At the ωB97X-D3(BJ) level, the gas-phase abstraction Hf(N(CH3)2)3Cp + CH3 → Hf(CH3NCH2)(N(CH3)2)2Cp + CH4 shows a Hirshfeld charge on the Hf in the first product of 0.60 e, a C-H distance (new bond in the second product) of 1.10 Å, a C-H Mayer bond order (new bond in the second product) of 1.00 and a Hirshfeld charge on the C in the second product of -0.17 e.